Computed values

Compound & Space group & System & Method & Remark & Result \\
\hline
monoclinic HfZrSi3 & Cc, #9 & under biaxial strain of -3.6% in the (001) plane, other dimensions fixed & r²SCAN & - & mean nearest-neighbour distance 2.525 Å; d_min(Si–first shell) 2.418 Å; d_max from Si to its first coordination shell 3.016 Å \\
rhombohedral Mo3Fe3Al2 & R-3m, #166 & constrained to the Mo3Fe3Ga2 lattice & GGA-PBEsol & - & mean nearest-neighbour distance 2.482 Å; Al-site bond length averaged over the 14 nearest neighbours 2.741 Å \\
rhombohedral PtHg2GaPb2 & R-3m, #166 & applied [0001]–[11-20] shear of +1.5% & GGA-PBE & - & mean nearest-neighbour distance 2.916 Å; d_min(Hg–first shell) 2.920 Å; d_max from Hg to its first coordination shell 3.492 Å \\
monoclinic Al4As3Sb & Cm, #8 & under biaxial strain of +1% in the (010) plane, other dimensions fixed & GGA-PBE & - & mean nearest-neighbour distance 2.522 Å; d_min(As–first shell) 2.483 Å; d_max from As to its first coordination shell 2.546 Å \\
rhombohedral bismuth antimonide & R3m, #160 & uniaxial [0001] strain of +4.5%, laterally clamped & LDA & - & mean nearest-neighbour distance 2.982 Å; d_min(Bi–first shell) 2.982 Å; d_max from Bi to its first coordination shell 3.456 Å \\
orthorhombic TiGeO4 & Pnc2, #30 & constrained to the SnGeO4 lattice & GGA-PBEsol & - & mean nearest-neighbour distance 1.925 Å; Ti-site bond length averaged over the 6 nearest neighbours 2.016 Å \\
monoclinic SnMoS4 & P2/m, #10 & constrained to the SnMoSe4 lattice & rev-vdW-DF2 & - & mean nearest-neighbour distance 2.478 Å; S-site bond length averaged over the 3 nearest neighbours 2.587 Å \\
cubic Sr4Bi3 & I-43d, #220 & applied [110]–[001] shear of +3.6% & GGA-PBE & - & mean nearest-neighbour distance 3.402 Å; d_min(Bi–first shell) 3.398 Å; d_max from Bi to its first coordination shell 3.732 Å \\
rhombohedral Mg4Cd3O7 & R-3m, #166 & constrained to the Mg4Zn3O7 lattice & r²SCAN & - & mean nearest-neighbour distance 2.101 Å; Cd-site bond length averaged over the 6 nearest neighbours 2.220 Å \\
MgLu2S4 & Fd-3m & +3.6% biaxial strain in the (001) plane, other dimensions held & GGA-PBEsol & - & mean nearest-neighbour distance 2.590 Å; d_min(Mg–first shell) 2.552 Å; d_max from Mg to its first coordination shell 2.552 Å \\
Sn6C5 & C2/m & +2.25% shear strain between [010] and [001] & GGA-PBEsol & - & mean nearest-neighbour distance 2.343 Å; d_min(C–first shell) 2.320 Å; d_max from C to its first coordination shell 2.463 Å \\
rhombohedral Hf4CrCN4 & R3m, #160 & constrained to the Hf4TiCN4 lattice & GGA-PBEsol & - & mean nearest-neighbour distance 2.216 Å; Cr-site bond length averaged over the 6 nearest neighbours 2.136 Å \\
trigonal Zn6S2Se3Te & P3m1, #156 & applied [0001]–[1-100] shear of +3% & GGA-PBEsol & - & mean nearest-neighbour distance 2.392 Å; d_min(Zn–first shell) 2.304 Å; d_max from Zn to its first coordination shell 2.616 Å \\
NbSn3S8 & - & sheet, -1% biaxial strain in its plane & GGA-PBE & - & mean nearest-neighbour distance 2.533 Å; out-of-plane distance between the outermost atoms 2.999 Å; d_min(Nb–first shell) 2.494 Å; d_max from Nb to its first coordination shell 2.494 Å \\
rhombohedral SiGe & R3m, #160 & under biaxial strain of +2.4% in the (0001) plane, other dimensions fixed & GGA-PBEsol & - & mean nearest-neighbour distance 2.420 Å; d_min(Ge–first shell) 2.425 Å; d_max from Ge to its first coordination shell 2.487 Å \\
diantimony trisulfide & - & 2D form, constrained to the Sb2Se3 lattice & GGA-PBE & - & mean nearest-neighbour distance 2.544 Å; out-of-plane distance between the outermost atoms 5.119 Å; average S-site bond length (first coordination sphere) 2.657 Å \\
NbTaSi2 & Pmmm & on the lattice of VTaSi2 & LDA & - & mean nearest-neighbour distance 2.522 Å; Nb-site bond length averaged over the 12 nearest neighbours 2.725 Å \\
orthorhombic LuHf2NbO8 & Cmm2, #35 & constrained to the TiHf2NbO8 lattice & LDA & - & mean nearest-neighbour distance 1.974 Å; Lu-site bond length averaged over the 6 nearest neighbours 2.113 Å \\
tetragonal ZrTi3NbN5 & I4mm, #107 & under biaxial strain of +2.4% in the (001) plane, other dimensions fixed & r²SCAN & - & mean nearest-neighbour distance 2.128 Å; d_min(Zr–first shell) 2.220 Å; d_max from Zr to its first coordination shell 2.250 Å \\
spinel MgRh2O4 & - & under biaxial strain of +2% in the (111) plane, other dimensions fixed & GGA-PBEsol & - & mean nearest-neighbour distance 2.051 Å; d_min(Mg–first shell) 2.036 Å; d_max from Mg to its first coordination shell 2.054 Å \\
cubic TaW2Nb & F-43m, #216 & constrained to the TaW2Mo lattice & GGA-PBEsol & - & mean nearest-neighbour distance 2.749 Å; Nb-site bond length averaged over the 8 nearest neighbours 2.749 Å \\
hexagonal HfTaNb2C4 & P-6m2, #187 & uniaxial [0001] strain of -2.25%, laterally clamped & GGA-PBE & - & mean nearest-neighbour distance 2.159 Å; d_min(Ta–first shell) 2.161 Å; d_max from Ta to its first coordination shell 2.164 Å \\
Mg4ReN4 & P-43m & +3% biaxial strain in the (001) plane, other dimensions held & GGA-PBEsol & - & mean nearest-neighbour distance 2.097 Å; d_min(Mg–first shell) 2.159 Å; d_max from Mg to its first coordination shell 2.481 Å \\
Re2WMoO12 & P4mm & - & GGA-PBEsol & doubtful & mean nearest-neighbour distance 1.870 Å \\